First-principles data

Calculations on Ca2Rh2Zn (space group Immm) with DFT (r2SCAN) yield a reflection dip wavelength λ_dip of 440 nm and a dip reflectivity R_dip of 44 %.
With DFT (r2SCAN), we obtain for Ba3C3N3Ru (space group P63/m) a reflection dip wavelength λ_dip of 720 nm and a dip reflectivity R_dip of 22 %.
Calculations on ZrTiC (space group C2/m) with DFT (r2SCAN) yield a reflection dip wavelength λ_dip of 420 nm and a dip reflectivity R_dip of 37 %.
With DFT (r2SCAN), we obtain for Sc4Co3Ga (space group P4/mmm) a reflection dip wavelength λ_dip of 690 nm and a dip reflectivity R_dip of 39 %.
Calculations on Y4ScIn2 (space group R-3m) with DFT (r2SCAN) yield a reflection dip wavelength λ_dip of 440 nm and a dip reflectivity R_dip of 40 %.
Calculations on Sc6Pd5Zn (space group Cmmm) with DFT (r2SCAN) yield a reflection dip wavelength λ_dip of 460 nm and a dip reflectivity R_dip of 23 %.
With DFT (r2SCAN), we obtain for Lu3Ni6Si2 (space group Im-3m) a reflection dip wavelength λ_dip of 400 nm and a dip reflectivity R_dip of 42 %.
Calculations on Pt2Te (space group P63/mmc) with DFT (r2SCAN) yield a reflection dip wavelength λ_dip of 720 nm and a dip reflectivity R_dip of 63 %.
With DFT (r2SCAN), we obtain for CuY3Zn2 (space group Cmmm) a reflection dip wavelength λ_dip of 400 nm and a dip reflectivity R_dip of 42 %.
With DFT (r2SCAN), we obtain for IrRhSi2Y2 (space group Pmc21) a reflection dip wavelength λ_dip of 610 nm and a dip reflectivity R_dip of 41 %.
With DFT (r2SCAN), we obtain for SmAgAs2 (space group P4/nmm) a reflection dip wavelength λ_dip of 410 nm and a dip reflectivity R_dip of 37 %.
With DFT (r2SCAN), we obtain for Fe2ScTa (space group P4/mmm) a reflection dip wavelength λ_dip of 550 nm and a dip reflectivity R_dip of 49 %.
With DFT (r2SCAN), we obtain for Hf2N6Sc3Y (space group C2/m) a reflection dip wavelength λ_dip of 560 nm and a dip reflectivity R_dip of 1 %.
Calculations on AlAu2GaLa (space group P4/nmm) with DFT (r2SCAN) yield a reflection dip wavelength λ_dip of 600 nm and a dip reflectivity R_dip of 50 %.
With DFT (r2SCAN), we obtain for Ga4Sc3 (space group I4/mmm) a reflection dip wavelength λ_dip of 520 nm and a dip reflectivity R_dip of 44 %.
Calculations on IrMgRhTa (space group F-43m) with DFT (r2SCAN) yield a reflection dip wavelength λ_dip of 510 nm and a dip reflectivity R_dip of 39 %.